First-principles data

1. CdAl4Sb4S (space group Cm): r2SCAN+rVV10 net moment 0.00 μB per atom